Computed values

DFT (r2SCAN) run on intermetallic ScPtAg2 (P4/mmm) finished: ΘD (elastic) = 201.7 K
DFT (r2SCAN) run on magnesium cadmium zinc oxide (Mg3CdZn3O7) (R3m), biaxially strained by -1.2% in the (0001) plane finished: strain along the (0001) plane normal = 0.859 %
PET-MAD-S 1.6 (machine-learned potential) run on LaInTeSe (Pm) finished: E_form = -1.42 eV atom⁻¹
MACE-MPA-0 (machine-learned potential) run on intermetallic PtCo4In (P-6m2) finished: E_form = 0.21 eV atom⁻¹
DFT (PBEsol) run on GaTaO4 (Cmmm) finished: minimum optical phonon frequency ω_min at the Γ point (imaginary modes negative) = 91.17 cm⁻¹, average high-frequency dielectric constant = 5.150, directionally averaged long-wavelength refractive index = 2.269
MACE-MPA-0 (machine-learned potential) run on intermetallic Ni2AgAl4 (R-3m) finished: Voigt–Reuss–Hill shear modulus = 33.43 GPa, Hill-averaged Young's modulus = 88.22 GPa, elastic tensor component C11 = 118.0 GPa, elastic tensor component C12 = 55.13 GPa, elastic tensor component C13 = 56.21 GPa, elastic tensor component C33 = 173.1 GPa
PET-OMAD-S (machine-learned potential) run on Sc4AsTeSeS (P2/m) finished: bulk elastic modulus = 86 GPa
MS1 run on intermetallic Fe6CoNi5 (P2/m) finished: magnetic moment per atom = 1.76 μB per atom